AlMoO4 (space group C2/m), temperature: 300 / DFT-r2SCAN / LTC in the direction of easiest heat flow at room temperature from the phonon Boltzmann equation at the r2SCAN level 35.68 W/mK / isotropic average of the lattice thermal conductivity tensor at room temperature without isotopic disorder (phonon Boltzmann equation, r2SCAN meta-GGA) 26.96 W/mK / four-phonon (4ph) share of scattering among the phonons responsible for heat transport at room temperature from the Peierls–Boltzmann equation in r2SCAN 2.8 % / phonon MFP at 50% of cumulative κ_L at room temperature from the Boltzmann transport equation with r2SCAN 41.2 nm / r2SCAN-BTE κ_l ∥ a at room temperature 20.80 W/mK / lattice contribution to the thermal conductivity along b at room temperature (Boltzmann transport, r2SCAN meta-GGA) 35.68 W/mK
KYMg4Se6 (space group P-3m1), temperature: 300 / DFT-r2SCAN / LTC in the direction of easiest heat flow at room temperature from the phonon Boltzmann equation at the r2SCAN level 9.48 W/mK / isotropic average of the lattice thermal conductivity tensor at room temperature without isotopic disorder (phonon Boltzmann equation, r2SCAN meta-GGA) 7.62 W/mK / four-phonon (4ph) share of scattering among the phonons responsible for heat transport at room temperature from the Peierls–Boltzmann equation in r2SCAN 14.0 % / phonon MFP at 50% of cumulative κ_L at room temperature from the Boltzmann transport equation with r2SCAN 38.2 nm / r2SCAN-BTE κ_l ∥ a at room temperature 9.48 W/mK / lattice contribution to the thermal conductivity along b at room temperature (Boltzmann transport, r2SCAN meta-GGA) 9.48 W/mK
Ge5P6 (space group C2/m), temperature: 300 / DFT-r2SCAN / LTC in the direction of easiest heat flow at room temperature from the phonon Boltzmann equation at the r2SCAN level 46.52 W/mK / isotropic average of the lattice thermal conductivity tensor at room temperature without isotopic disorder (phonon Boltzmann equation, r2SCAN meta-GGA) 22.82 W/mK / four-phonon (4ph) share of scattering among the phonons responsible for heat transport at room temperature from the Peierls–Boltzmann equation in r2SCAN 8.2 % / phonon MFP at 50% of cumulative κ_L at room temperature from the Boltzmann transport equation with r2SCAN 112.8 nm / r2SCAN-BTE κ_l ∥ a at room temperature 7.04 W/mK / lattice contribution to the thermal conductivity along b at room temperature (Boltzmann transport, r2SCAN meta-GGA) 46.52 W/mK
ZnBeTeSe (space group R3m, rhombohedral), temperature: 300 / r2SCAN+rVV10 / LTC in the direction of easiest heat flow at room temperature from the phonon Boltzmann equation at the r2SCAN level 23.27 W/mK / isotropic average of the lattice thermal conductivity tensor at room temperature without isotopic disorder (phonon Boltzmann equation, r2SCAN meta-GGA) 23.97 W/mK / four-phonon (4ph) share of scattering among the phonons responsible for heat transport at room temperature from the Peierls–Boltzmann equation in r2SCAN 11.3 % / phonon MFP at 50% of cumulative κ_L at room temperature from the Boltzmann transport equation with r2SCAN 125.4 nm / r2SCAN-BTE κ_l ∥ a at room temperature 23.27 W/mK / lattice contribution to the thermal conductivity along b at room temperature (Boltzmann transport, r2SCAN meta-GGA) 23.27 W/mK
BaCu2O4 (space group Fmmm, orthorhombic), temperature: 300 / DFT-r2SCAN / LTC in the direction of easiest heat flow at room temperature from the phonon Boltzmann equation at the r2SCAN level 31.97 W/mK / isotropic average of the lattice thermal conductivity tensor at room temperature without isotopic disorder (phonon Boltzmann equation, r2SCAN meta-GGA) 14.29 W/mK / four-phonon (4ph) share of scattering among the phonons responsible for heat transport at room temperature from the Peierls–Boltzmann equation in r2SCAN 10.3 % / phonon MFP at 50% of cumulative κ_L at room temperature from the Boltzmann transport equation with r2SCAN 18.2 nm / r2SCAN-BTE κ_l ∥ a at room temperature 31.97 W/mK / lattice contribution to the thermal conductivity along b at room temperature (Boltzmann transport, r2SCAN meta-GGA) 4.05 W/mK
4H-GaN (space group P63mc) / DFT-r2SCAN / LTC in the direction of easiest heat flow at room temperature from the phonon Boltzmann equation at the r2SCAN level 183.60 W/mK
K2TlAsTe3 (space group P213, cubic), temperature: 300 / r2SCAN+rVV10 / LTC in the direction of easiest heat flow at room temperature from the phonon Boltzmann equation at the r2SCAN level 0.31 W/mK / isotropic average of the lattice thermal conductivity tensor at room temperature without isotopic disorder (phonon Boltzmann equation, r2SCAN meta-GGA) 0.31 W/mK / four-phonon (4ph) share of scattering among the phonons responsible for heat transport at room temperature from the Peierls–Boltzmann equation in r2SCAN 10.3 % / phonon MFP at 50% of cumulative κ_L at room temperature from the Boltzmann transport equation with r2SCAN 9.8 nm / r2SCAN-BTE κ_l ∥ a at room temperature 0.31 W/mK / lattice contribution to the thermal conductivity along b at room temperature (Boltzmann transport, r2SCAN meta-GGA) 0.31 W/mK
Tm3YO6 (space group Ia-3, cubic), temperature: 300 / DFT-r2SCAN / LTC in the direction of easiest heat flow at room temperature from the phonon Boltzmann equation at the r2SCAN level 13.18 W/mK / isotropic average of the lattice thermal conductivity tensor at room temperature without isotopic disorder (phonon Boltzmann equation, r2SCAN meta-GGA) 13.20 W/mK / four-phonon (4ph) share of scattering among the phonons responsible for heat transport at room temperature from the Peierls–Boltzmann equation in r2SCAN 2.0 % / phonon MFP at 50% of cumulative κ_L at room temperature from the Boltzmann transport equation with r2SCAN 140.5 nm / r2SCAN-BTE κ_l ∥ a at room temperature 13.18 W/mK / lattice contribution to the thermal conductivity along b at room temperature (Boltzmann transport, r2SCAN meta-GGA) 13.18 W/mK
HfSnO4 (space group P21212, orthorhombic) / DFT-r2SCAN / LTC in the direction of easiest heat flow at room temperature from the phonon Boltzmann equation at the r2SCAN level 15.26 W/mK
Zn2BeSe3 (space group Imm2, orthorhombic), temperature: 300 / r2SCAN+rVV10 / LTC in the direction of easiest heat flow at room temperature from the phonon Boltzmann equation at the r2SCAN level 18.69 W/mK / isotropic average of the lattice thermal conductivity tensor at room temperature without isotopic disorder (phonon Boltzmann equation, r2SCAN meta-GGA) 18.44 W/mK / four-phonon (4ph) share of scattering among the phonons responsible for heat transport at room temperature from the Peierls–Boltzmann equation in r2SCAN 11.3 % / phonon MFP at 50% of cumulative κ_L at room temperature from the Boltzmann transport equation with r2SCAN 145.3 nm / r2SCAN-BTE κ_l ∥ a at room temperature 15.97 W/mK / lattice contribution to the thermal conductivity along b at room temperature (Boltzmann transport, r2SCAN meta-GGA) 18.69 W/mK
HfSiO4 (space group I41/amd, tetragonal) / DFT-r2SCAN / LTC in the direction of easiest heat flow at room temperature from the phonon Boltzmann equation at the r2SCAN level 22.27 W/mK
sulvanite-type Cu3VTe4 (space group P-43m), temperature: 300, grain: 50 / r2SCAN+rVV10 / LTC in the direction of easiest heat flow at room temperature from the phonon Boltzmann equation at the r2SCAN level 6.87 W/mK / isotropic average of the lattice thermal conductivity tensor at room temperature without isotopic disorder (phonon Boltzmann equation, r2SCAN meta-GGA) 7.02 W/mK / four-phonon (4ph) share of scattering among the phonons responsible for heat transport at room temperature from the Peierls–Boltzmann equation in r2SCAN 12.3 % / phonon MFP at 50% of cumulative κ_L at room temperature from the Boltzmann transport equation with r2SCAN 108.7 nm / r2SCAN-BTE κ_l ∥ a at room temperature 6.87 W/mK / lattice contribution to the thermal conductivity along b at room temperature (Boltzmann transport, r2SCAN meta-GGA) 6.87 W/mK
ZrSn2O6 (space group Pnnm, orthorhombic), temperature: 300 / DFT-r2SCAN / LTC in the direction of easiest heat flow at room temperature from the phonon Boltzmann equation at the r2SCAN level 37.51 W/mK / isotropic average of the lattice thermal conductivity tensor at room temperature without isotopic disorder (phonon Boltzmann equation, r2SCAN meta-GGA) 27.64 W/mK / four-phonon (4ph) share of scattering among the phonons responsible for heat transport at room temperature from the Peierls–Boltzmann equation in r2SCAN 4.0 % / phonon MFP at 50% of cumulative κ_L at room temperature from the Boltzmann transport equation with r2SCAN 69.6 nm / r2SCAN-BTE κ_l ∥ a at room temperature 19.44 W/mK / lattice contribution to the thermal conductivity along b at room temperature (Boltzmann transport, r2SCAN meta-GGA) 23.48 W/mK
Ga2Se5 (space group I4/m, tetragonal), temperature: 300 / DFT-r2SCAN / LTC in the direction of easiest heat flow at room temperature from the phonon Boltzmann equation at the r2SCAN level 4.23 W/mK / isotropic average of the lattice thermal conductivity tensor at room temperature without isotopic disorder (phonon Boltzmann equation, r2SCAN meta-GGA) 2.99 W/mK / four-phonon (4ph) share of scattering among the phonons responsible for heat transport at room temperature from the Peierls–Boltzmann equation in r2SCAN 11.9 % / phonon MFP at 50% of cumulative κ_L at room temperature from the Boltzmann transport equation with r2SCAN 53.6 nm / r2SCAN-BTE κ_l ∥ a at room temperature 2.32 W/mK / lattice contribution to the thermal conductivity along b at room temperature (Boltzmann transport, r2SCAN meta-GGA) 2.32 W/mK
Tl2Ba2Pb2Mg3Ge4S16 (space group I-42d, tetragonal), temperature: 300 / DFT-r2SCAN / LTC in the direction of easiest heat flow at room temperature from the phonon Boltzmann equation at the r2SCAN level 0.42 W/mK / isotropic average of the lattice thermal conductivity tensor at room temperature without isotopic disorder (phonon Boltzmann equation, r2SCAN meta-GGA) 0.39 W/mK / four-phonon (4ph) share of scattering among the phonons responsible for heat transport at room temperature from the Peierls–Boltzmann equation in r2SCAN 29.9 % / phonon MFP at 50% of cumulative κ_L at room temperature from the Boltzmann transport equation with r2SCAN 23.1 nm / r2SCAN-BTE κ_l ∥ a at room temperature 0.42 W/mK / lattice contribution to the thermal conductivity along b at room temperature (Boltzmann transport, r2SCAN meta-GGA) 0.42 W/mK
LiNdO2 (space group P21/c, monoclinic) / DFT-r2SCAN / LTC in the direction of easiest heat flow at room temperature from the phonon Boltzmann equation at the r2SCAN level 3.44 W/mK
Ag2ZnSiTe4 (space group I-4, tetragonal), temperature: 300 / r2SCAN+rVV10 / LTC in the direction of easiest heat flow at room temperature from the phonon Boltzmann equation at the r2SCAN level 1.03 W/mK / isotropic average of the lattice thermal conductivity tensor at room temperature without isotopic disorder (phonon Boltzmann equation, r2SCAN meta-GGA) 1.02 W/mK / four-phonon (4ph) share of scattering among the phonons responsible for heat transport at room temperature from the Peierls–Boltzmann equation in r2SCAN 26.2 % / phonon MFP at 50% of cumulative κ_L at room temperature from the Boltzmann transport equation with r2SCAN 32.4 nm / r2SCAN-BTE κ_l ∥ a at room temperature 1.03 W/mK / lattice contribution to the thermal conductivity along b at room temperature (Boltzmann transport, r2SCAN meta-GGA) 1.03 W/mK
BeGeN2 (space group Pna21, orthorhombic), temperature: 300 / DFT-r2SCAN / LTC in the direction of easiest heat flow at room temperature from the phonon Boltzmann equation at the r2SCAN level 69.04 W/mK / isotropic average of the lattice thermal conductivity tensor at room temperature without isotopic disorder (phonon Boltzmann equation, r2SCAN meta-GGA) 79.95 W/mK / four-phonon (4ph) share of scattering among the phonons responsible for heat transport at room temperature from the Peierls–Boltzmann equation in r2SCAN 1.1 % / phonon MFP at 50% of cumulative κ_L at room temperature from the Boltzmann transport equation with r2SCAN 305.3 nm / r2SCAN-BTE κ_l ∥ a at room temperature 66.14 W/mK / lattice contribution to the thermal conductivity along b at room temperature (Boltzmann transport, r2SCAN meta-GGA) 69.04 W/mK
Ba3La(BO3)3 (space group R-3, rhombohedral), temperature: 300 / DFT-r2SCAN / LTC in the direction of easiest heat flow at room temperature from the phonon Boltzmann equation at the r2SCAN level 0.94 W/mK / isotropic average of the lattice thermal conductivity tensor at room temperature without isotopic disorder (phonon Boltzmann equation, r2SCAN meta-GGA) 0.81 W/mK / four-phonon (4ph) share of scattering among the phonons responsible for heat transport at room temperature from the Peierls–Boltzmann equation in r2SCAN 23.1 % / phonon MFP at 50% of cumulative κ_L at room temperature from the Boltzmann transport equation with r2SCAN 10.4 nm / r2SCAN-BTE κ_l ∥ a at room temperature 0.74 W/mK / lattice contribution to the thermal conductivity along b at room temperature (Boltzmann transport, r2SCAN meta-GGA) 0.74 W/mK
antifluorite K2O / DFT-r2SCAN / LTC in the direction of easiest heat flow at room temperature from the phonon Boltzmann equation at the r2SCAN level 3.89 W/mK
Cu2HgSiSe4 (space group I-42m, tetragonal), temperature: 300 / DFT-r2SCAN / LTC in the direction of easiest heat flow at room temperature from the phonon Boltzmann equation at the r2SCAN level 1.46 W/mK / isotropic average of the lattice thermal conductivity tensor at room temperature without isotopic disorder (phonon Boltzmann equation, r2SCAN meta-GGA) 1.37 W/mK / four-phonon (4ph) share of scattering among the phonons responsible for heat transport at room temperature from the Peierls–Boltzmann equation in r2SCAN 27.0 % / phonon MFP at 50% of cumulative κ_L at room temperature from the Boltzmann transport equation with r2SCAN 50.0 nm / r2SCAN-BTE κ_l ∥ a at room temperature 1.46 W/mK / lattice contribution to the thermal conductivity along b at room temperature (Boltzmann transport, r2SCAN meta-GGA) 1.46 W/mK
Cs2PdSe16 (space group P-4b2, tetragonal), temperature: 300 / r2SCAN+rVV10 / LTC in the direction of easiest heat flow at room temperature from the phonon Boltzmann equation at the r2SCAN level 0.33 W/mK / isotropic average of the lattice thermal conductivity tensor at room temperature without isotopic disorder (phonon Boltzmann equation, r2SCAN meta-GGA) 0.30 W/mK / four-phonon (4ph) share of scattering among the phonons responsible for heat transport at room temperature from the Peierls–Boltzmann equation in r2SCAN 14.0 % / phonon MFP at 50% of cumulative κ_L at room temperature from the Boltzmann transport equation with r2SCAN 10.5 nm / r2SCAN-BTE κ_l ∥ a at room temperature 0.33 W/mK / lattice contribution to the thermal conductivity along b at room temperature (Boltzmann transport, r2SCAN meta-GGA) 0.33 W/mK
2H-AlP, temperature: 300 / r2SCAN+rVV10 / LTC in the direction of easiest heat flow at room temperature from the phonon Boltzmann equation at the r2SCAN level 97.01 W/mK / isotropic average of the lattice thermal conductivity tensor at room temperature without isotopic disorder (phonon Boltzmann equation, r2SCAN meta-GGA) 94.68 W/mK / four-phonon (4ph) share of scattering among the phonons responsible for heat transport at room temperature from the Peierls–Boltzmann equation in r2SCAN 9.0 % / phonon MFP at 50% of cumulative κ_L at room temperature from the Boltzmann transport equation with r2SCAN 222.3 nm / r2SCAN-BTE κ_l ∥ a at room temperature 97.01 W/mK / lattice contribution to the thermal conductivity along b at room temperature (Boltzmann transport, r2SCAN meta-GGA) 97.01 W/mK; vs measured: AlP (F-43m): thermal conductivity = 0.9 W/(cm K) (300 K)
Bi2Ta3Nb3S12 (space group P321, trigonal), temperature: 300 / DFT-r2SCAN (remark: without scattering by electrons) / LTC in the direction of easiest heat flow at room temperature from the phonon Boltzmann equation at the r2SCAN level 9.18 W/mK / isotropic average of the lattice thermal conductivity tensor at room temperature without isotopic disorder (phonon Boltzmann equation, r2SCAN meta-GGA) 6.90 W/mK / r2SCAN-BTE κ_l ∥ a at room temperature 9.18 W/mK / lattice contribution to the thermal conductivity along b at room temperature (Boltzmann transport, r2SCAN meta-GGA) 9.18 W/mK / phonon thermal conductivity along the c axis at room temperature from r2SCAN Boltzmann transport calculations 2.22 W/mK
La3AgIn2Se8 (space group Cmc21, orthorhombic) / DFT-r2SCAN / LTC in the direction of easiest heat flow at room temperature from the phonon Boltzmann equation at the r2SCAN level 0.93 W/mK
Ca2Nb2O7 (space group P21, monoclinic) / DFT-r2SCAN / LTC in the direction of easiest heat flow at room temperature from the phonon Boltzmann equation at the r2SCAN level 3.11 W/mK
Sc2TeO6 (space group P42/mnm), temperature: 300 / DFT-r2SCAN / LTC in the direction of easiest heat flow at room temperature from the phonon Boltzmann equation at the r2SCAN level 18.67 W/mK / isotropic average of the lattice thermal conductivity tensor at room temperature without isotopic disorder (phonon Boltzmann equation, r2SCAN meta-GGA) 18.54 W/mK / four-phonon (4ph) share of scattering among the phonons responsible for heat transport at room temperature from the Peierls–Boltzmann equation in r2SCAN 3.3 % / phonon MFP at 50% of cumulative κ_L at room temperature from the Boltzmann transport equation with r2SCAN 70.4 nm / r2SCAN-BTE κ_l ∥ a at room temperature 18.07 W/mK / lattice contribution to the thermal conductivity along b at room temperature (Boltzmann transport, r2SCAN meta-GGA) 18.07 W/mK
wurtzite-stannite Cu2CdSiS4 / DFT-r2SCAN / LTC in the direction of easiest heat flow at room temperature from the phonon Boltzmann equation at the r2SCAN level 4.25 W/mK
delafossite CuAlO2 (space group R-3m, rhombohedral), temperature: 300 / DFT-r2SCAN / LTC in the direction of easiest heat flow at room temperature from the phonon Boltzmann equation at the r2SCAN level 74.10 W/mK / isotropic average of the lattice thermal conductivity tensor at room temperature without isotopic disorder (phonon Boltzmann equation, r2SCAN meta-GGA) 63.01 W/mK / four-phonon (4ph) share of scattering among the phonons responsible for heat transport at room temperature from the Peierls–Boltzmann equation in r2SCAN 9.8 % / phonon MFP at 50% of cumulative κ_L at room temperature from the Boltzmann transport equation with r2SCAN 80.9 nm / phonon thermal conductivity along the c axis at room temperature from r2SCAN Boltzmann transport calculations 74.10 W/mK / ratio of lattice thermal conductivity to coefficient of linear thermal expansion at room temperature (r2SCAN) 9.63 MW/m; vs measured: thermal conductivity = 3.5 W/(m K) (delafossite, 298 K, bulk material)
Al6WO12 (space group R-3, rhombohedral) / DFT-r2SCAN / LTC in the direction of easiest heat flow at room temperature from the phonon Boltzmann equation at the r2SCAN level 14.86 W/mK
Al4Rh2O9 (space group P63/mcm, hexagonal) / DFT-r2SCAN / LTC in the direction of easiest heat flow at room temperature from the phonon Boltzmann equation at the r2SCAN level 35.04 W/mK
wurtzite CdSe (space group P63mc, hexagonal), temperature: 300 / r2SCAN+rVV10 / LTC in the direction of easiest heat flow at room temperature from the phonon Boltzmann equation at the r2SCAN level 5.56 W/mK / isotropic average of the lattice thermal conductivity tensor at room temperature without isotopic disorder (phonon Boltzmann equation, r2SCAN meta-GGA) 5.31 W/mK / four-phonon (4ph) share of scattering among the phonons responsible for heat transport at room temperature from the Peierls–Boltzmann equation in r2SCAN 44.8 % / phonon MFP at 50% of cumulative κ_L at room temperature from the Boltzmann transport equation with r2SCAN 69.3 nm / r2SCAN-BTE κ_l ∥ a at room temperature 5.04 W/mK / lattice contribution to the thermal conductivity along b at room temperature (Boltzmann transport, r2SCAN meta-GGA) 5.04 W/mK; vs measured: thermal conductivity = 6.2 W/(m K) (hexagonal, point group 6mm, single crystal, in the basal plane, 293 K)